Task: estimate the PBE0-D3(BJ) result for the gas-phase reaction Fe(guan)3 → Fe(guan)2 + guan (guan: N,N'-diisopropyl-2-dimethylamidoguanidinato) (remark: a ground state's spin is unsure).
Answer: Fe-N bond length to the leaving ligand in the reactant 2.121 angstrom, Σ(Wiberg-Mayer bond orders) to the leaving ligand 0.66, net Bader charge on the leaving group in the reactant -0.60 e and vertical electronic dissociation energy (unrelaxed fragments) 320 kJ mol⁻¹

Q: What does PBE0-D3(BJ) give for the gas-phase reaction Fe(nacnac)3 → Fe(nacnac)2 + nacnac (nacnac: N,N'-dimethyl-2,4-pentanediiminato) (remark: a ground state's spin is unsure)?
A: The Fe-N bond length to the leaving ligand in the reactant is 2.047 angstrom, the Σ(Wiberg-Mayer bond orders) to the leaving ligand is 0.77, the net Bader charge on the leaving group in the reactant is -0.54 e and the vertical electronic dissociation energy (unrelaxed fragments) is 325 kJ mol⁻¹.